Calculated properties

We ran r²SCAN+rVV10 on adsorbed SiBr4 on bare W(110) (coverage 0.88 per nm², reacted: split into SiBr (on W) and 3 × Br (on W), 3 Br-Si bonds opened) (remark: this method missed its lab check) and found that its reactive chemisorption energy, gas-phase reference (negative = exothermic) is -6.79 eV.
When HBr on amorphous InGaZnO4 with 6.9 OH/nm² (coverage 0.86 per nm², reacted: split into Br (on Ga) and H (on O), 1 Br-H bond opened) is calculated with RPBE-D3//r²SCAN+rVV10 (remark: not checked against measurements; one small patch, and a learned potential made the glass; the surface is metastable, as it has a lower form; other products may be lower), the reactive chemisorption energy, gas-phase reference (negative = exothermic) is -2.09 eV.
We ran rev-vdW-DF2//r²SCAN+rVV10 on Ta(NtBu)(NEt2)3 adsorbed on Si(100)-(2×1), with one OH and one H on each dimer, and every OH on the same side of the row (coverage 0.42 per nm², reacted: TaC16H40N4 (with H from the surface, on O)) (remark: not checked against measurements; other products may be lower) and found that its reactive chemisorption energy, gas-phase reference (negative = exothermic) is -1.82 eV.
We ran RPBE-D3//r²SCAN+rVV10 on HfCp(NMe2)3 adsorbed on hydroxylated monoclinic ZrO2(-111), with 4.5 bridging OH per nm² (coverage 0.75 per nm², reacted: HfC11H24N3 (with H from the surface, on O)) (remark: not checked against measurements; other products may be lower) and found that its reactive chemisorption energy, gas-phase reference (negative = exothermic) is -1.92 eV.
When SiCl4 adsorption complex on hydroxylated α-Al2O3(1-102) (4.1 terminal OH/nm², 4.1 bridging OH/nm²) (coverage 0.82 per nm², reacted: split into SiCl3 (on O) and Cl (on Al), 1 Si-Cl bond opened) is calculated with ωB97M-V//r²SCAN+rVV10 (remark: not checked against measurements; other products may be lower), the reactive chemisorption energy, gas-phase reference (negative = exothermic) is -1.89 eV.
We ran rev-vdW-DF2//r²SCAN+rVV10 on CF2 adsorbed on amorphous HfO2 with 6.7 F per nm² (coverage 0.84 per nm², reacted: split into CF (on Hf and O) and F (on Hf), 1 C-F bond opened) (remark: not checked against measurements; one small patch, and a learned potential made the glass; the surface is metastable, as it has a lower form; other products may be lower) and found that its reactive chemisorption energy, gas-phase reference (negative = exothermic) is -1.60 eV.
We ran RPBE-D3//r²SCAN+rVV10 on SiH2I2/wz-ZnO(10-10), hydroxylated (terminal OH: 3.0 nm⁻², bridging OH: 3.0 nm⁻², H2O: 3.0 nm⁻²) (coverage 0.75 per nm², reacted: split into SiOH3I (with OH from the surface, unbound) and I (on Zn), 1 I-Si bond opened) (remark: not checked against measurements; other products may be lower) and found that its reactive chemisorption energy, gas-phase reference (negative = exothermic) is -1.74 eV.
We ran rev-vdW-DF2 on distorted cubic TaN(100), bare, with adsorbed CO (coverage 0.65 per nm², reacted: CNO (with N from the surface, on Ta)) (remark: the same calculation in r2SCAN+rVV10 missed its lab check; the thin slab distorts; the surface is metastable, as it has a lower form; other products may be lower) and found that its reactive chemisorption energy, gas-phase reference (negative = exothermic) is -2.64 eV.
When SiH2Cl2 on clean AlN(10-10) (coverage 1.08 per nm², reacted: split into SiH2Cl (on Al and N) and Cl (on Al), 1 Si-Cl bond opened) is calculated with HSE06-D3//r²SCAN+rVV10 (remark: not checked against measurements; other products may be lower), the reactive chemisorption energy, gas-phase reference (negative = exothermic) is -4.26 eV.
When SiMe3Cl adsorbed on bare GaN(10-10) (coverage 1.01 per nm², reacted: split into SiC2H6Cl (on Ga and N) and CH3 (on Ga), 1 Si-C bond opened) is calculated with rev-vdW-DF2//r²SCAN+rVV10 (remark: not checked against measurements; other products may be lower), the reactive chemisorption energy, gas-phase reference (negative = exothermic) is -2.43 eV.
We ran rev-vdW-DF2//r²SCAN+rVV10 on atomic O adsorbed on hydroxylated MgO(111), with 13.1 bridging OH per nm² (coverage 1.09 per nm², reacted: O2H (with OH from the surface, on Mg)) (remark: not checked against measurements; other products may be lower) and found that its reactive chemisorption energy, gas-phase reference (negative = exothermic) is -2.34 eV.
When HF on the clean SrO-terminated tetragonal SrTiO3(001) surface (coverage 0.83 per nm², reacted: split into F (on Sr) and H (on O), 1 F-H bond opened) is calculated with HSE06-D3//r²SCAN+rVV10 (remark: not checked against measurements; the real surface's reconstruction is left out), the reactive chemisorption energy, gas-phase reference (negative = exothermic) is -2.27 eV.
When HfCp(NMe2)3 adsorbed on bare rutile TiO2(110) (coverage 0.87 per nm², reacted: split into HfC9H17N2 (on O and Ti) and C2H6N (on Ti), 1 Hf-N bond opened) is calculated with ωB97M-V//r²SCAN+rVV10 (remark: not checked against measurements; depends on the slab's thickness; other products may be lower), the reactive chemisorption energy, gas-phase reference (negative = exothermic) is -3.14 eV.
When adsorbed XeF2 on the Si0.5Ge0.5(100)-2×1 surface with singly Cl-terminated dimers (one Cl per dimer atom) (coverage 0.82 per nm², reacted: split into Xe (unbound), F (on Ge and Si) and F (on Si), 2 Xe-F bonds opened) is calculated with rev-vdW-DF2//r²SCAN+rVV10 (remark: not checked against measurements; one random arrangement of the alloy; other products may be lower), the reactive chemisorption energy, gas-phase reference (negative = exothermic) is -4.77 eV.
When atomic Cl adsorbed on amorphous SiO2 with 2.1 OSiMe3 and 2.1 OH per nm² (coverage 0.69 per nm², reacted: on 1 Si, CH3 came loose from the slab, and in the surface 1 Si-C bond opened) is calculated with r²SCAN+rVV10 (remark: not checked against measurements; one small patch, and a learned potential made the glass; the surface is metastable, as it has a lower form; other products may be lower), the reactive chemisorption energy, gas-phase reference (negative = exothermic) is -1.35 eV.
We ran r²SCAN+rVV10 on adsorbed HCl on bare Mo(110) (coverage 0.89 per nm², reacted: split into Cl (on Mo) and H (on Mo), 1 Cl-H bond opened) (remark: this method missed its lab check; other products may be lower) and found that its reactive chemisorption energy, gas-phase reference (negative = exothermic) is -3.11 eV.
When COS on Ir(111) bearing a (2×2) quarter layer of O at fcc sites (coverage 0.98 per nm², reacted: split into CO (on Ir) and S (on Ir), 1 S-C bond opened) is calculated with r²SCAN+rVV10 (remark: not checked against measurements; other products may be lower), the reactive chemisorption energy, gas-phase reference (negative = exothermic) is -3.32 eV.
When Zr(NMe2)4 adsorbed on TiN(111), with a full layer of O in the places of the next N, and H on one O in three (coverage 0.62 per nm², reacted: ZrC8H26N4 (with H2 from the surface, on O)) is calculated with rev-vdW-DF2 (remark: not checked against measurements; an idealized termination; other products may be lower), the reactive chemisorption energy, gas-phase reference (negative = exothermic) is -3.36 eV.
When adsorbed SiCl4 on bare Nb(110) (coverage 0.81 per nm², reacted: split into SiCl (on Nb) and 3 × Cl (on Nb), 3 Si-Cl bonds opened) is calculated with rev-vdW-DF2 (remark: the same calculation in r2SCAN+rVV10 missed its lab check; other products may be lower), the reactive chemisorption energy, gas-phase reference (negative = exothermic) is -6.48 eV.
We ran vdW-DF2 on Pt(MeCp)Me3 adsorbed on bare Co(0001) (coverage 1.19 per nm², reacted: split into PtC7H10 (on Co) and 2 × CH3 (on Co), 5 Pt-C bonds opened) (remark: the same calculation in r2SCAN+rVV10 missed its lab check; other products may be lower) and found that its reactive chemisorption energy, gas-phase reference (negative = exothermic) is -1.33 eV.
We ran vdW-DF2 on methanol vapor adsorbed on unpassivated Ti(0001) (coverage 0.84 per nm², reacted: split into CH3O (on Ti) and H (on Ti), 1 O-H bond opened) (remark: the same calculation in r2SCAN+rVV10 missed its lab check; other products may be lower) and found that its reactive chemisorption energy, gas-phase reference (negative = exothermic) is -3.75 eV.
We ran r²SCAN+rVV10 on adsorbed PH3 on bare Ta(110) (coverage 0.81 per nm², reacted: split into P (on Ta) and 3 × H (on Ta), 3 P-H bonds opened) (remark: this method missed its lab check) and found that its reactive chemisorption energy, gas-phase reference (negative = exothermic) is -5.70 eV.
When H2O on the bare 4H-SiC(11-20) surface (coverage 0.93 per nm², reacted: split into OH (on Si) and H (on C), 1 O-H bond opened) is calculated with HSE06-D3//r²SCAN+rVV10 (remark: the same calculation in r2SCAN+rVV10 missed its lab check; other products may be lower), the reactive chemisorption energy, gas-phase reference (negative = exothermic) is -3.39 eV.
We ran RPBE-D3//r²SCAN+rVV10 on AlMe3 adsorbed on bare β-Si3N4(0001) (coverage 0.67 per nm², reacted: split into Al (on N) and 3 × CH3 (on Si), 3 Al-C bonds opened) (remark: not checked against measurements; counts from the monomer, though the vapour can be largely dimers; the surface is metastable, as it has a lower form; other products may be lower) and found that its reactive chemisorption energy, gas-phase reference (negative = exothermic) is -7.20 eV.